## antipolar orthorhombic (Pbca) Hf0.5Zr0.5O2 with Y on 6.25% of the cation sites and compensating vacancies on 1.56% of the O sites, clamped to the polar phase's (001) plane at +2% biaxial strain, in its own lowest orientation, one quasi-random Hf15Zr15Y2O63 cell
HSE06 on r2SCAN+rVV10 geometries results
remark: not checked against measurements
ΔE_HOMO relative to the polar Pca2_1 film, aligned at the anions: -0.08 eV
conduction-band offset relative to the polar Pca21 film (anion-aligned): 0.13 eV

## cubic Ge (space group Fd-3m), Ge PKA, struck atom bonded to 4 Ge, 13.1 eV transferred, single event, 144 atoms per cell, 0 K, initial momentum along [-1 -0.48 0.9], 16° off the direction to a bonded atom, Ge lying 2.4 Å downrange at a lateral offset of 0.7 Å
r2SCAN molecular dynamics results
potential energy relative to the perfect crystal at 59.84 fs: 5.90 eV
potential energy relative to the perfect crystal at 91.49 fs: 9.26 eV
potential energy relative to the perfect crystal at 134.33 fs: 10.59 eV
potential energy relative to the perfect crystal at 201.83 fs: 11.19 eV
potential energy relative to the perfect crystal at 301.31 fs: 8.21 eV
potential energy relative to the perfect crystal at 443.45 fs: 8.92 eV